DFT results

BaCa₂Mg [P4/mmm, No. 123] | r2SCAN+SOC | cell volume per atom: 42.5 Å³/atom
Ba₂CdWO₆ [I4/m, No. 87], Sr on the Ba site (Sr(Ba)), 1 in 6 | DFT (LDA) (remark: doubtful: it includes the strain energy of another functional's geometry) | substitution energy: 0.24 eV
SrTeF6 [C2/m], (100) surface, 8.9 Å film | DFT (PBEsol) | ionization potential (IP): 7.46 eV
Y2Pd6B [P4/mmm], neutral Y vacancy, 36-atom cell | GAM | D(E) averaged from about 0.4 eV below to about 0.4 eV above E_F: 0.306 states/eV per atom